First-principles data

Formula; System; Method; Remark; log10 of the net rate per site in s⁻¹ at 150 °C, ignoring competing reactions; log10 of the net rate per site in s⁻¹ at 250 °C, ignoring competing reactions; log10 of the net rate per site in s⁻¹ at 350 °C, ignoring competing reactions
amorphous HfO2 with 6.7×10¹⁴ OH/cm²; "reaction O-[C3H9Si]* + HfCp(NMe2)3 → O-Hf(C5H5)(NMe2)2* + [C3H9Si]NMe2 (HfCp(NMe2)3 = (cyclopentadienyl)tris(dimethylamido)hafnium) at a full inhibitor layer of (dimethylamino)trimethylsilane (bound by SiMe3(NMe2) + H* → SiC3H9* + C2H7N; 2.5 per nm²), surface cell area 1.19 nm², p = 10 Pa"; transition-state theory on rev-vdW-DF2//r2SCAN+rVV10; "not checked against measurements; a higher saddle may lie on the way; from a constrained structure, not a true saddle; one patch of a glass that a learned potential made; other bonds change too; the separated products may be too high; the true top may be higher; with estimated vibrations"; -31.5; -26.9; -23.7